Calculated properties

Formula	System	Method	Result
HNEtMe adsorbed on bare RuAl(110)	coverage 1.00 per nm², intact	vdW-DF2	shortest N-Ru bond length between adsorbate and surface 2.44 Å
N2 on the (0001) surface of ruthenium	-	rev-vdW-DF2	minimum adsorbate–surface N–Ru distance 1.98 Å; intra-adsorbate N–N bond length 1.12 Å